Simulation summary

When H2Pb2Se2BrCl (Cm) is calculated with SCAN (remark: doubtful: it includes the strain energy of another functional's geometry), the ΔE_mix vs. C2/m HPbSeBr and C2/m HPbSeCl is 0.189 meV per atom.